Relaxed structures from a DFT study of Ta on Si's site at the Si core of the Frank partial of vacancy type in SiC (P63mc)

They can include metastable forms and reference structures, such as a clean host or a free molecule. Learned potentials proposed many of the starting structures, and made any amorphous part.

The defect in the dipole's cell (C360Si359Ta, net moment 1 μB), relaxed in r2SCAN:
720
Lattice="15.9459 -19.0004 0.0069 16.0182 19.0004 0.1043 0 0 12.3107" pbc="T T T"
C 15.937 -9.071 0.031
Si 19.473 -8.435 0.048
C 14.196 -6.485 0.049
C 21.252 -8.998 0.051
C 19.48 -6.548 0.069
Si 15.982 -5.928 0.066
Si 21.234 -5.868 0.072
C 16.03 -4.058 0.099
C 21.249 -4.003 0.09
C 10.709 -3.705 0.065
Si 17.793 -3.437 0.103
Si 12.549 -3.334 0.1
C 17.87 -1.565 0.138
Si 21.34 -0.911 0.136
C 8.988 2.864 0.118
C 19.488 3.422 0.141
Si 21.246 3.988 0.133
Si 16.03 4.055 0.144
C 10.688 5.603 0.114
Si 7.118 5.746 0.066
C 16.01 5.929 0.118
C 21.275 5.852 0.101
Si 12.458 6.372 0.116
Si 17.771 6.57 0.109
C 7.127 7.653 0.065
C 12.468 8.251 0.095
C 17.769 8.462 0.088
Si 10.66 8.678 0.086
Si 15.993 9.074 0.089
C 10.663 10.56 0.067
C 12.69 -1.51 0.18
Si 10.98 -0.869 0.231
Si 16.13 -0.934 0.151
C 16.119 0.93 0.179
Si 14.386 1.55 0.199
Si 19.521 1.55 0.193
C 14.292 3.409 0.156
Si 10.733 3.745 0.151
C 11.041 0.919 0.289
C 21.245 0.915 0.252
Si 9.222 1.024 0.396
Si 6.357 0.231 1.224
C 4.495 -0.357 1.349
C 7.999 -3.316 1.407
C 2.63 -2.903 1.449
Si 4.459 -2.306 1.421
Si 0.802 0.323 1.437
C 25.282 0.451 1.412
C 16.786 -16.753 1.476
C 18.619 -14.2 1.522
C 13.235 -14.033 1.506
Si 15.034 -13.485 1.517
Si 20.408 -13.518 1.549
C 15.043 -11.567 1.544
C 9.73 -11.087 1.523
Si 13.288 -10.816 1.539
C 7.945 -8.382 1.503
Si 11.515 -8.142 1.54
C 6.166 -5.672 1.478
Si 7.971 -5.222 1.463
Si 27.188 0.527 1.544
C 6.349 2.285 1.48
Si 2.668 2.879 1.473
C 20.402 -11.589 1.574
Si 18.609 -10.996 1.563
C 18.598 -9.096 1.581
C 13.267 -8.926 1.556
C 23.925 -8.749 1.601
Si 16.83 -8.455 1.577
Si 22.118 -8.307 1.595
C 16.844 -6.567 1.602
C 22.118 -6.439 1.608
C 11.52 -6.261 1.556
Si 18.61 -5.936 1.611
Si 13.34 -5.829 1.59
Si 23.865 -5.714 1.603
C 18.644 -4.065 1.636
C 13.397 -3.981 1.634
C 23.844 -3.894 1.602
Si 15.182 -3.416 1.644
Si 20.394 -3.404 1.637
Si 9.817 -3.009 1.608
Si 25.494 -2.975 1.598
C 29.125 -2.959 1.59
Si 24.222 -1.1 1.557
C 30.913 -0.31 1.561
C 27.368 2.527 1.573
Si 29.189 3.031 1.587
Si 8.038 3.307 1.631
Si 23.875 3.804 1.586
C 8.029 5.217 1.617
C 23.932 5.652 1.597
Si 25.75 6.019 1.614
Si 9.777 6.095 1.645
Si 20.415 6.507 1.638
C 9.797 7.979 1.628
Si 7.982 8.372 1.606
C 15.124 8.42 1.632
C 20.418 8.391 1.62
Si 23.992 8.729 1.612
Si 13.33 8.937 1.63
Si 18.656 9.075 1.623
C 13.32 10.837 1.61
C 18.643 10.975 1.607
Si 11.511 11.294 1.604
Si 22.203 11.417 1.603
Si 16.86 11.629 1.606
C 11.498 13.209 1.594
C 16.844 13.552 1.588
Si 13.224 14.071 1.593
Si 18.641 14.172 1.58
Si 14.982 16.745 1.568
C 15.275 -1.553 1.689
C 20.483 -1.545 1.671
Si 13.549 -0.915 1.717
Si 18.726 -0.936 1.681
C 13.565 0.927 1.748
C 18.684 0.927 1.727
Si 16.951 1.562 1.717
C 11.678 3.321 1.702
C 16.892 3.439 1.686
C 22.092 3.358 1.671
Si 13.409 3.988 1.691
Si 18.639 4.054 1.678
C 13.371 5.84 1.659
C 18.64 5.931 1.651
Si 15.125 6.534 1.653
C 9.949 -1.178 1.8
Si 11.827 1.506 1.802
Si 22.173 1.503 1.811
C 8.764 -0.069 2.044
C 7.283 -0.559 2.611
Si 7.182 -2.509 2.901
Si 3.571 0.305 2.922
Si 24.475 1.267 2.904
C 14.044 -16.691 3.015
Si 15.876 -16.096 3.02
Si 8.847 -7.845 3.042
C 8.833 -5.946 3.019
Si 5.314 -4.947 3.009
C 5.347 -3.003 2.97
C 1.726 -0.326 2.964
C 3.588 2.237 3.003
Si 5.406 2.908 3.028
C 15.915 -14.171 3.051
Si 17.714 -13.555 3.065
Si 12.381 -13.293 3.051
C 17.718 -11.636 3.094
C 12.384 -11.379 3.073
Si 15.944 -10.967 3.089
Si 21.265 -10.886 3.122
Si 10.637 -10.562 3.064
C 15.936 -9.072 3.109
C 21.252 -8.998 3.129
C 10.601 -8.672 3.073
Si 14.179 -8.363 3.102
Si 19.474 -8.435 3.125
Si 24.799 -8.043 3.142
C 14.196 -6.486 3.127
C 19.481 -6.547 3.146
C 24.801 -6.172 3.14
Si 15.982 -5.928 3.143
Si 21.236 -5.866 3.15
Si 10.662 -5.568 3.095
Si 26.521 -5.27 3.139
C 10.709 -3.705 3.143
Si 22.99 -3.317 3.14
C 26.494 -3.338 3.134
Si 28.163 -2.344 3.116
C 23.154 -1.423 3.121
C 28.078 -0.269 3.08
Si 29.97 0.356 3.094
C 24.699 3.095 3.103
Si 26.54 3.329 3.125
C 5.384 4.871 3.08
C 26.601 5.253 3.144
Si 7.118 5.745 3.144
Si 23.072 6.332 3.144
C 7.127 7.653 3.142
C 23.076 8.207 3.149
C 10.663 10.56 3.145
C 21.305 10.848 3.144
C 15.976 10.977 3.148
Si 14.177 11.544 3.146
Si 19.54 11.585 3.142
C 14.152 13.484 3.132
C 19.53 13.506 3.122
Si 15.933 14.182 3.125
C 15.909 16.113 3.107
Si 17.733 16.749 3.092
C 16.03 -4.059 3.177
C 21.252 -4.001 3.167
Si 17.793 -3.437 3.181
Si 12.549 -3.334 3.177
C 17.869 -1.565 3.216
Si 16.13 -0.934 3.229
Si 21.355 -0.909 3.211
C 8.988 2.864 3.196
C 14.291 3.409 3.234
C 19.49 3.421 3.218
Si 10.733 3.744 3.229
Si 21.248 3.985 3.208
Si 16.03 4.055 3.222
C 10.688 5.603 3.192
C 21.275 5.85 3.178
C 16.009 5.929 3.195
Si 12.458 6.372 3.194
Si 17.77 6.569 3.187
C 12.468 8.25 3.173
C 17.769 8.462 3.166
Si 10.66 8.678 3.164
Si 21.321 8.957 3.155
Si 15.993 9.074 3.167
C 12.69 -1.51 3.258
Si 10.98 -0.869 3.309
C 16.118 0.93 3.257
C 21.268 0.918 3.326
Si 14.385 1.55 3.276
Si 19.534 1.549 3.269
C 11.041 0.919 3.367
Si 9.222 1.024 3.473
Si 6.357 0.231 4.301
C 4.496 -0.357 4.426
Si 7.971 -5.222 4.54
C 7.999 -3.316 4.484
C 2.631 -2.903 4.527
Si 4.46 -2.306 4.498
Si 0.794 0.323 4.512
C 25.272 0.46 4.484
C 16.784 -16.753 4.553
C 18.618 -14.2 4.6
C 13.234 -14.035 4.584
Si 15.032 -13.486 4.594
Si 20.407 -13.518 4.626
C 15.042 -11.568 4.622
C 9.73 -11.094 4.599
Si 18.609 -10.996 4.64
Si 13.287 -10.819 4.616
C 13.266 -8.927 4.633
C 7.946 -8.383 4.58
Si 11.515 -8.142 4.617
C 11.52 -6.261 4.634
C 6.166 -5.673 4.555
Si 24.226 -1.097 4.633
C 30.899 -0.308 4.631
Si 27.185 0.534 4.591
C 6.35 2.285 4.558
Si 2.666 2.878 4.55
Si 14.976 16.752 4.642
C 20.402 -11.589 4.652
C 18.598 -9.097 4.658
C 23.925 -8.75 4.679
Si 16.83 -8.455 4.654
Si 22.119 -8.307 4.673
C 16.844 -6.567 4.679
C 22.118 -6.439 4.686
Si 18.61 -5.936 4.688
Si 13.34 -5.829 4.667
Si 23.866 -5.713 4.68
C 18.645 -4.064 4.714
C 13.397 -3.981 4.712
C 23.844 -3.894 4.678
Si 15.182 -3.416 4.721
Si 20.395 -3.404 4.712
Si 9.817 -3.009 4.685
Si 25.494 -2.974 4.675
C 29.114 -2.939 4.657
C 20.488 -1.544 4.745
C 27.368 2.524 4.653
Si 29.188 3.029 4.662
Si 8.038 3.307 4.709
Si 23.874 3.799 4.66
C 8.029 5.217 4.695
C 23.932 5.649 4.672
C 13.371 5.84 4.737
C 18.64 5.931 4.728
Si 25.752 6.008 4.685
Si 9.777 6.095 4.723
Si 15.125 6.534 4.731
Si 20.414 6.507 4.714
C 9.797 7.979 4.705
Si 7.982 8.372 4.683
C 15.124 8.42 4.71
C 20.417 8.391 4.697
Si 23.993 8.727 4.688
Si 13.329 8.936 4.708
Si 18.656 9.075 4.701
C 13.32 10.836 4.687
C 18.643 10.975 4.684
Si 11.511 11.294 4.682
Si 22.203 11.417 4.68
Si 16.86 11.629 4.683
C 11.497 13.211 4.671
C 16.845 13.552 4.665
Si 13.22 14.08 4.665
Si 18.642 14.172 4.657
C 15.275 -1.553 4.766
Si 13.549 -0.914 4.795
Si 18.729 -0.936 4.756
C 13.565 0.927 4.826
C 18.687 0.928 4.8
Si 16.953 1.561 4.792
C 11.678 3.321 4.779
C 16.893 3.438 4.762
C 22.09 3.36 4.75
Si 13.409 3.988 4.768
Si 18.639 4.054 4.754
C 9.949 -1.178 4.877
Si 11.826 1.506 4.88
Si 22.168 1.507 4.901
C 8.764 -0.069 5.122
C 7.283 -0.559 5.689
C 5.347 -3.003 6.048
Si 7.182 -2.509 5.979
C 1.724 -0.326 6.038
Si 3.571 0.305 5.998
Si 24.459 1.272 5.969
C 14.042 -16.691 6.093
Si 15.875 -16.096 6.097
C 15.914 -14.172 6.129
Si 17.714 -13.555 6.142
Si 12.381 -13.293 6.127
Si 10.637 -10.562 6.139
C 10.601 -8.672 6.149
Si 8.847 -7.845 6.119
C 8.833 -5.946 6.097
Si 5.314 -4.947 6.087
C 28.068 -0.269 6.142
C 3.588 2.237 6.08
Si 5.406 2.908 6.105
C 17.718 -11.637 6.172
C 12.384 -11.38 6.151
Si 15.943 -10.967 6.166
Si 21.265 -10.886 6.199
C 15.936 -9.072 6.186
C 21.252 -8.998 6.206
Si 14.179 -8.363 6.178
Si 19.474 -8.435 6.203
Si 24.799 -8.044 6.219
C 14.196 -6.486 6.204
C 19.481 -6.547 6.224
C 24.801 -6.173 6.217
Si 15.982 -5.928 6.22
Si 21.235 -5.866 6.227
Si 10.661 -5.568 6.172
Si 26.521 -5.271 6.216
C 21.251 -4.001 6.244
C 10.709 -3.705 6.221
Si 22.989 -3.318 6.215
C 26.493 -3.339 6.212
Si 28.16 -2.343 6.19
C 23.151 -1.423 6.196
Si 29.966 0.357 6.167
C 24.697 3.098 6.18
Si 26.536 3.33 6.195
C 5.384 4.871 6.158
C 26.601 5.253 6.221
Si 7.118 5.745 6.221
Si 23.072 6.332 6.219
C 7.127 7.652 6.22
C 23.076 8.208 6.225
C 17.769 8.462 6.244
Si 10.66 8.678 6.242
Si 21.321 8.957 6.232
Si 15.993 9.074 6.244
C 10.664 10.559 6.222
C 21.305 10.848 6.221
C 15.976 10.977 6.225
Si 14.177 11.544 6.221
Si 19.54 11.585 6.219
C 14.152 13.484 6.203
C 19.53 13.506 6.2
Si 15.932 14.182 6.2
C 15.908 16.113 6.181
Si 17.732 16.748 6.167
C 16.03 -4.058 6.254
Si 17.793 -3.437 6.258
Si 12.549 -3.334 6.255
C 17.869 -1.565 6.291
C 12.69 -1.51 6.336
Si 16.13 -0.934 6.305
Si 21.352 -0.91 6.288
C 16.12 0.93 6.333
Si 19.528 1.55 6.346
C 8.988 2.864 6.274
C 14.292 3.409 6.311
C 19.487 3.422 6.295
Si 10.733 3.744 6.306
Si 21.244 3.989 6.284
Si 16.031 4.055 6.299
C 10.688 5.603 6.269
C 16.01 5.929 6.273
C 21.274 5.853 6.254
Si 12.458 6.372 6.271
Si 17.771 6.569 6.264
C 12.468 8.25 6.251
Si 10.98 -0.869 6.387
C 11.041 0.919 6.445
C 21.256 0.917 6.404
Si 14.386 1.55 6.353
Si 9.222 1.024 6.551
Si 6.357 0.231 7.379
C 4.495 -0.357 7.503
C 16.785 -16.753 7.63
C 6.166 -5.673 7.633
Si 7.971 -5.222 7.618
C 7.999 -3.316 7.562
C 2.63 -2.903 7.604
Si 4.459 -2.306 7.576
Si 0.8 0.324 7.586
C 25.256 0.46 7.555
Si 27.166 0.536 7.64
C 6.35 2.285 7.635
Si 2.668 2.879 7.627
C 18.619 -14.2 7.677
C 13.233 -14.034 7.663
Si 15.033 -13.485 7.672
Si 20.408 -13.518 7.703
C 15.043 -11.567 7.7
C 20.402 -11.589 7.729
C 9.729 -11.088 7.674
Si 18.609 -10.996 7.717
Si 13.287 -10.816 7.693
C 18.598 -9.097 7.735
C 13.267 -8.926 7.71
Si 16.83 -8.455 7.731
C 7.945 -8.382 7.657
Si 11.514 -8.142 7.694
C 11.52 -6.261 7.711
Si 13.34 -5.829 7.745
C 29.122 -2.958 7.723
Si 24.218 -1.101 7.709
C 30.907 -0.309 7.702
C 27.363 2.527 7.734
Si 29.187 3.03 7.738
Si 23.87 3.804 7.732
C 23.931 5.653 7.748
C 11.497 13.209 7.748
C 16.844 13.552 7.742
Si 13.223 14.07 7.737
Si 18.641 14.172 7.734
Si 14.98 16.745 7.717
C 23.925 -8.75 7.757
Si 22.118 -8.308 7.75
C 16.844 -6.567 7.756
C 22.117 -6.44 7.763
Si 18.609 -5.937 7.765
Si 23.866 -5.715 7.756
C 18.644 -4.065 7.791
C 13.397 -3.981 7.789
C 23.844 -3.896 7.754
Si 15.182 -3.416 7.799
Si 20.393 -3.405 7.789
Si 9.817 -3.009 7.763
Si 25.492 -2.975 7.751
C 15.275 -1.553 7.843
C 20.483 -1.545 7.821
Si 18.725 -0.936 7.833
Si 8.038 3.307 7.787
C 16.892 3.439 7.841
C 22.085 3.365 7.825
Si 13.409 3.988 7.846
Si 18.639 4.055 7.832
C 8.029 5.217 7.773
C 13.371 5.84 7.814
C 18.64 5.931 7.806
Si 25.749 6.018 7.757
Si 9.777 6.095 7.8
Si 15.126 6.534 7.808
Si 20.415 6.508 7.792
C 9.797 7.979 7.783
Si 7.982 8.372 7.761
C 15.124 8.42 7.787
C 20.418 8.392 7.775
Si 23.992 8.729 7.765
Si 13.33 8.937 7.785
Si 18.656 9.076 7.778
C 13.32 10.837 7.764
C 18.643 10.975 7.762
Si 11.511 11.293 7.759
Si 22.202 11.417 7.758
Si 16.86 11.629 7.76
Si 13.549 -0.914 7.872
C 13.565 0.927 7.903
C 18.685 0.928 7.879
Si 16.952 1.562 7.87
C 11.678 3.321 7.857
C 9.949 -1.178 7.955
Si 11.827 1.506 7.958
Si 22.155 1.512 7.968
C 8.764 -0.069 8.199
C 7.282 -0.559 8.766
Si 24.413 1.286 9.011
C 5.347 -3.003 9.125
Si 7.181 -2.509 9.056
C 1.724 -0.326 9.116
Si 3.571 0.305 9.076
C 14.042 -16.69 9.171
Si 15.88 -16.094 9.175
C 15.916 -14.17 9.206
Si 17.716 -13.554 9.219
Si 12.384 -13.284 9.203
C 17.719 -11.636 9.249
C 12.386 -11.374 9.228
Si 15.945 -10.964 9.242
Si 10.636 -10.561 9.217
C 10.601 -8.672 9.227
Si 8.847 -7.845 9.197
C 8.833 -5.946 9.175
Si 10.661 -5.568 9.25
Si 5.314 -4.947 9.164
C 28.111 -0.344 9.164
Si 29.996 0.352 9.242
C 3.588 2.237 9.157
Si 5.406 2.908 9.183
C 5.384 4.871 9.235
Si 17.733 16.748 9.245
Si 21.265 -10.886 9.277
C 15.936 -9.071 9.263
C 21.252 -8.998 9.284
Si 14.179 -8.362 9.256
Si 19.473 -8.435 9.28
Si 24.798 -8.044 9.297
C 14.196 -6.485 9.281
C 19.48 -6.548 9.302
C 24.8 -6.172 9.296
Si 15.982 -5.928 9.298
Si 21.234 -5.869 9.304
Si 26.521 -5.274 9.294
C 16.029 -4.058 9.332
C 21.248 -4.005 9.322
C 10.709 -3.705 9.298
Si 17.793 -3.437 9.336
Si 12.549 -3.334 9.333
Si 22.983 -3.326 9.289
C 26.494 -3.342 9.288
Si 28.176 -2.385 9.255
C 23.134 -1.437 9.265
C 24.695 3.102 9.253
Si 26.523 3.371 9.258
C 26.599 5.276 9.291
C 10.688 5.603 9.347
Si 7.118 5.745 9.299
C 21.275 5.853 9.333
Si 23.073 6.332 9.298
Si 12.458 6.372 9.349
Si 17.771 6.57 9.342
C 7.127 7.653 9.297
C 23.077 8.208 9.304
C 12.468 8.251 9.328
C 17.769 8.462 9.321
Si 10.66 8.678 9.319
Si 21.321 8.957 9.311
Si 15.993 9.074 9.322
C 10.663 10.56 9.3
C 21.305 10.848 9.299
C 15.976 10.978 9.303
Si 14.177 11.544 9.3
Si 19.539 11.585 9.297
C 14.151 13.485 9.282
C 19.53 13.506 9.277
Si 15.932 14.181 9.278
C 15.908 16.112 9.259
C 17.869 -1.565 9.369
C 12.69 -1.51 9.413
Si 16.13 -0.934 9.383
Si 21.343 -0.912 9.364
C 16.118 0.93 9.411
Si 14.385 1.55 9.431
Si 19.527 1.55 9.425
C 8.988 2.864 9.351
C 14.292 3.409 9.389
C 19.488 3.422 9.374
Si 10.733 3.744 9.384
Si 21.244 3.99 9.362
Si 16.03 4.056 9.377
C 16.01 5.929 9.351
Si 10.98 -0.869 9.464
C 11.042 0.919 9.522
C 21.259 0.918 9.483
Si 9.222 1.024 9.629
Si 6.357 0.231 10.457
C 7.999 -3.316 10.64
C 4.495 -0.357 10.581
C 25.12 0.449 10.617
C 16.786 -16.753 10.708
C 13.246 -14.014 10.74
Si 15.042 -13.475 10.75
C 7.945 -8.382 10.735
C 6.165 -5.672 10.711
Si 7.971 -5.222 10.696
C 2.63 -2.903 10.682
Si 4.459 -2.306 10.653
Si 0.802 0.323 10.666
C 6.35 2.285 10.713
Si 2.668 2.879 10.705
C 18.619 -14.2 10.755
Si 20.408 -13.518 10.781
C 15.047 -11.561 10.777
C 20.402 -11.589 10.807
C 9.73 -11.088 10.754
Si 18.609 -10.996 10.795
Si 13.289 -10.814 10.771
C 18.598 -9.097 10.813
C 13.267 -8.924 10.788
C 23.925 -8.749 10.835
Si 16.83 -8.455 10.809
Si 22.118 -8.307 10.828
Si 11.514 -8.142 10.772
C 16.843 -6.567 10.834
C 22.118 -6.439 10.841
C 11.52 -6.261 10.789
Si 18.609 -5.937 10.843
Si 13.34 -5.829 10.823
Si 23.866 -5.712 10.835
C 23.843 -3.89 10.834
Si 9.817 -3.009 10.841
Si 25.497 -2.971 10.831
C 29.12 -2.951 10.812
Si 24.164 -1.123 10.791
C 30.908 -0.313 10.786
Ta 27.162 0.558 10.758
C 27.365 2.656 10.813
Si 29.209 3.06 10.819
Si 23.874 3.8 10.815
C 23.932 5.65 10.828
Si 25.749 6.018 10.842
Si 7.982 8.372 10.839
Si 23.992 8.729 10.844
C 13.32 10.837 10.843
C 18.643 10.975 10.84
Si 11.511 11.293 10.837
Si 22.202 11.417 10.836
Si 16.86 11.629 10.838
C 11.497 13.209 10.826
C 16.844 13.552 10.82
Si 13.223 14.071 10.821
Si 18.641 14.172 10.812
Si 14.981 16.744 10.797
C 18.644 -4.065 10.869
C 13.398 -3.981 10.867
Si 15.182 -3.416 10.877
Si 20.393 -3.405 10.868
C 15.276 -1.553 10.921
C 20.483 -1.546 10.9
Si 13.549 -0.914 10.95
Si 18.725 -0.936 10.912
Si 16.951 1.562 10.948
Si 8.038 3.307 10.864
C 11.678 3.321 10.935
C 16.892 3.439 10.918
C 22.088 3.363 10.905
Si 13.409 3.989 10.924
Si 18.639 4.055 10.91
C 8.029 5.217 10.85
C 13.371 5.84 10.892
C 18.64 5.932 10.884
Si 9.777 6.095 10.878
Si 15.126 6.534 10.886
Si 20.415 6.508 10.871
C 9.797 7.979 10.861
C 15.124 8.42 10.865
C 20.418 8.392 10.853
Si 13.33 8.937 10.863
Si 18.656 9.076 10.856
C 9.949 -1.178 11.033
C 13.565 0.927 10.981
C 18.683 0.928 10.956
Si 11.827 1.506 11.036
Si 22.144 1.516 11.06
C 8.764 -0.069 11.277
C 7.282 -0.559 11.844
Si 7.181 -2.509 12.134
C 14.043 -16.692 12.247
Si 5.314 -4.947 12.242
C 5.347 -3.003 12.203
C 1.725 -0.326 12.195
Si 3.571 0.305 12.154
Si 24.424 1.281 12.189
C 3.588 2.237 12.235
Si 15.88 -16.095 12.254
C 15.917 -14.17 12.284
Si 17.716 -13.554 12.298
Si 12.386 -13.282 12.286
C 17.719 -11.636 12.327
C 12.387 -11.373 12.306
Si 15.945 -10.964 12.322
Si 10.637 -10.561 12.297
C 10.601 -8.671 12.305
Si 14.179 -8.362 12.334
Si 8.847 -7.845 12.275
C 8.833 -5.946 12.252
Si 10.661 -5.568 12.328
Si 29.999 0.346 12.334
Si 5.406 2.908 12.261
C 24.703 3.105 12.337
C 5.384 4.871 12.313
C 15.908 16.112 12.339
Si 17.733 16.748 12.324
Si 21.265 -10.886 12.355
Si 24.799 -8.043 12.375
C 24.8 -6.172 12.373
Si 26.522 -5.274 12.372
Si 22.984 -3.322 12.377
C 26.496 -3.341 12.368
Si 28.179 -2.381 12.365
C 23.136 -1.428 12.362
C 28.124 -0.352 12.373
Si 26.53 3.374 12.375
C 26.601 5.278 12.386
Si 23.073 6.332 12.377
C 23.077 8.208 12.382
Si 21.321 8.957 12.389
C 21.305 10.848 12.377
C 15.976 10.978 12.381
Si 14.177 11.544 12.378
Si 19.539 11.586 12.375
C 14.152 13.484 12.363
C 19.53 13.506 12.355
Si 15.932 14.181 12.357
